Simulation summary

crystal; space group; method; result
sodium barium uranium sulfide Na3Ba2US6; C2/m, monoclinic; r2SCAN+rVV10; U spin moment magnitude (with SOC) 1.10 Bohr magnetons
intermetallic Ni2IrCu; Pmm2, orthorhombic; r2SCAN; "Ir spin moment magnitude (with SOC) 0.39 Bohr magnetons; net spin moment μS from a spin-orbit calculation 1.37 μB per formula unit"